Calculations on tetragonal Ru2LaNaO6 (I-42m, tetragonal) (ε_biax = +0.8% in the (001) plane) with DFT (PBE) yield a (001) out-of-plane strain of -0.540 %. With DFT (PBE), we obtain for KIr4O8 (I4/m) (-2% biaxial strain in the (001) plane) a (001) out-of-plane strain of 0.793 %. Calculations on tetragonal Co12WNbTa2 (I4/mmm, tetragonal) (ε_biax = -0.8% in the (001) plane) with DFT (PBEsol) yield a (001) out-of-plane strain of 0.749 %. With DFT (PBE), we obtain for tetragonal TaO2F (P42/mmc, tetragonal) (ε_biax = +1.5% in the (001) plane) a (001) out-of-plane strain of -0.161 %. Calculations on tetragonal Ni5CoFe6 (P4/mmm, tetragonal) (ε_biax = +2% in the (001) plane) with DFT (PBEsol) yield a (001) out-of-plane strain of -2.349 %. Calculations on tetragonal SnTiBa2O6 (P4mm, tetragonal) (ε_biax = -2% in the (001) plane) with DFT (PBE) yield a (001) out-of-plane strain of 2.048 %. Calculations on Ag2CuAl9 (P4/mmm) (+0.8% biaxial strain in the (001) plane) with r2SCAN meta-GGA yield a (001) out-of-plane strain of -0.661 %. Calculations on tetragonal Nb2Ta2HfN5 (I4mm, tetragonal) (ε_biax = +1.6% in the (001) plane) with DFT (PBEsol) yield a (001) out-of-plane strain of -0.790 %. With DFT (PBEsol), we obtain for tetragonal CuRu4Ta2Ti3 (P4mm, tetragonal) (ε_biax = -0.8% in the (001) plane) a (001) out-of-plane strain of 0.767 %. With DFT (PBEsol), we obtain for In2PAs (P-4m2) (+0.5% biaxial strain in the (001) plane) a (001) out-of-plane strain of -0.561 %. With DFT (PBE), we obtain for LiScCoH5 (P4/nmm) (-3% biaxial strain in the (001) plane) a (001) out-of-plane strain of 1.367 %. Calculations on tetragonal NiNa2Cl4 (I41/amd, tetragonal) (ε_biax = +1.5% in the (001) plane) with DFT (PBEsol) yield a (001) out-of-plane strain of -2.049 %.